{"formula": "Ti3TaW4", "sg": "Cmm2", "xc": "DFT (PBEsol)", "atomic volume [A^3/atom]": 15.9}
{"formula": "(0 0 1)-oriented Ti6CN3 surface", "sg": "P2_1/m", "case": "8.3 Å thick film", "xc": "SCAN+rVV10", "D(E) averaged from about 0.2 eV below to about 0.2 eV above E_F [states/eV per atom]": 0.608}